## ordered Ga₀.₈₇₅Al₀.₁₂₅As (F4̄3m, no. 216), W dopant on a Ga site (WGa), ordered alloy, substitution at a 4a site surrounded by 4 arsenic atoms on average 2.46 Å away, grown to best favour this substitution, with tungsten and gallium chemical potentials of 0 and -0.75 eV referenced to the pure elements
r²SCAN with HSE06 band edges results
remark: not checked against measurements
E_f(q = +3, E_F = E_VBM): 2.48 eV
E_f(q = +1, E_F = E_VBM): 1.87 eV
E_f(q = 0, E_F = E_VBM): 2.82 eV
E_f(q = -1, E_F = E_VBM): 4.12 eV
formation energy with the Fermi level at midgap: 2.62 eV

## gas-phase ligand-exchange reaction SiH₃N(CH₃)₂ + SnCl₄ → SiH₂ClN(CH₃)₂ + SnHCl₃
ωB97X-D3(BJ) results
entropy of the singlet transition state relative to the separated reactants at 298 K and 1 bar: -168.5 J/(mol K)
ZPE contribution to ΔH‡ relative to the separated reactants on the singlet surface: 5.5 kJ mol⁻¹